DFT results

| Crystal | Space group | System | Functional | Remark | Defect formation enthalpy ΔH<sub>f</sub> [eV] |
|---|---|---|---|---|---|
| trigonal intermetallic Y<sub>3</sub>PdAl<sub>5</sub> | P31m | neutral antisite Pd on the Y sublattice (Pd<sub>Y</sub>), vs. pure elements, 27 atoms/cell | r²SCAN | - | 1.83 |
| Ba4Zn4N | I4/mmm | neutral Zn interstitial, 36-atom cell, from the pure elements | HSE06 | doubtful: it includes the strain energy of another functional's geometry | 0.69 |
| monoclinic intermetallic BaMg<sub>4</sub>In<sub>8</sub> | C2/m | neutral vacant Mg site (Va<sub>Mg</sub>), vs. pure elements, 26 atoms/cell | GGA-PBEsol | doubtful | 0.60 |
| orthorhombic Sr<sub>2</sub>SiS<sub>4</sub> | Ama2 | neutral interstitial Li atom (Li<sub>i</sub>), vs. pure elements, 28 atoms/cell | GGA-PBEsol | doubtful | 0.27 |
| monoclinic intermetallic Ag<sub>2</sub>Cu<sub>3</sub>NiSn<sub>2</sub> | Pm | neutral vacant Ni site (Va<sub>Ni</sub>), vs. pure elements, 32 atoms/cell | HSE06 | doubtful: it includes the strain energy of another functional's geometry | 0.61 |
| Sr₂TiAlO₆ | Fm3̄m, no. 225 | Va_Sr[0] defect, 40-atom cell, from the pure elements | r²SCAN+rVV10 | doubtful: it includes the strain energy of another functional's geometry | 10.28 |
| trigonal HgZnSeTe | P3m1 | neutral vacant Zn site (Va<sub>Zn</sub>) (next to 3 Se and 1 Te), vs. pure elements, 32 atoms/cell | MACE-MPA-0+D3(BJ) (machine-learned potential) | - | 1.77 |
| FeZnSn2O6 | R3 | neutral O vacancy (site 1 of 2), 40-atom cell, from the pure elements | BEEF-vdW | doubtful: it includes the strain energy of another functional's geometry | 3.33 |
| tetragonal In<sub>2</sub>AsBi | P-4m2 | neutral antisite In on the As sublattice (In<sub>As</sub>), vs. pure elements, 32 atoms/cell | BEEF-vdW | doubtful: it includes the strain energy of another functional's geometry | 1.26 |
| ScNi4Ga | F-43m | neutral Ga vacancy, 24-atom cell, from the pure elements | LDA | doubtful: it includes the strain energy of another functional's geometry | 2.44 |
| cubic intermetallic V<sub>3</sub>Mo | Fm-3m | neutral vacant vanadium site (Va<sub>V</sub>) (next to 8 V), 32-atom host supercell, V-rich regime | HSE06 | doubtful: it includes the strain energy of another functional's geometry | 2.78 |
| tetragonal Zn<sub>2</sub>PBr | P-4m2 | neutral antisite P on the Zn sublattice (P<sub>Zn</sub>), vs. pure elements, 32 atoms/cell | r²SCAN | - | 2.00 |
| monoclinic Ti<sub>4</sub>RuNi<sub>3</sub>Si<sub>4</sub> (titanium ruthenium nickel silicide) | Pm | neutral antisite Si on the Ti sublattice (Si<sub>Ti</sub>) (site 2 of 4), vs. pure elements, 24 atoms/cell | WC | doubtful: it includes the strain energy of another functional's geometry | 2.39 |
| HC2N3 | Cmc21 | neutral Li interstitial, 72-atom cell, from the pure elements | HSE06 | doubtful: it includes the strain energy of another functional's geometry | 3.68 |
| tetragonal MgLaSb<sub>2</sub> (magnesium lanthanum antimonide) | P4/nmm | neutral antisite Mg on the Sb sublattice (Mg<sub>Sb</sub>) (8-fold site), vs. pure elements, 32 atoms/cell | r²SCAN | - | 1.31 |
| HfGe5N8 | R-3m | neutral N vacancy (next to 3 Ge and 1 Hf), 28-atom cell, from the pure elements | AM05 | doubtful: it includes the strain energy of another functional's geometry | 1.57 |
| trigonal ZrNbMoN<sub>3</sub> (zirconium niobium molybdenum nitride) | P-3m1 | neutral interstitial H atom (H<sub>i</sub>), vs. pure elements, 48 atoms/cell | PET-MAD-S 1.6 (machine-learned potential) | - | 0.92 |
| tetragonal intermetallic Pd<sub>2</sub>CuSn | P4/mmm | neutral vacant Pd site (Va<sub>Pd</sub>) (next to 4 Cu, 4 Pd and 4 Sn), vs. pure elements, 32 atoms/cell | MS0 | doubtful: it includes the strain energy of another functional's geometry | 1.40 |
| Hf2Mn3Fe | R-3m | neutral Mn-on-Fe antisite, 24-atom cell, from the pure elements | MACE-MPA-0 (machine-learned potential) | - | 0.07 |
| Ta5WAl2C4 | P-3m1 | neutral Ta interstitial, 48-atom cell, from the pure elements | r²SCAN | doubtful: the cells may differ in a second way, such as a distortion that only some of them made, so their differences needn't come from the stated change | 2.46 |
| tetragonal NbWGe<sub>2</sub>Si<sub>2</sub> | P4mm | neutral vacant Si site (Va<sub>Si</sub>) (next to 1 Ge, 1 Nb, 4 Si and 4 W), vs. pure elements, 24 atoms/cell | HSE06 | doubtful: it includes the strain energy of another functional's geometry | 3.41 |
| rhombohedral KNa<sub>2</sub>ScI<sub>6</sub> (potassium sodium scandium iodide) | R3 | neutral vacant Na site (Va<sub>Na</sub>) (site 1 of 2), vs. pure elements, 30 atoms/cell | GGA-PBEsol | - | 3.24 |
| rhombohedral intermetallic Sr<sub>2</sub>PdZn | R3m | neutral native Zn interstitial (Zn<sub>i</sub>), vs. pure elements, 28 atoms/cell | GGA-PBEsol | - | 0.17 |
| tetragonal intermetallic NbIr<sub>2</sub>Rh | P4/mmm | neutral antisite Ir on the Nb sublattice (Ir<sub>Nb</sub>), vs. pure elements, 32 atoms/cell | r²SCAN+SOC | - | 3.41 |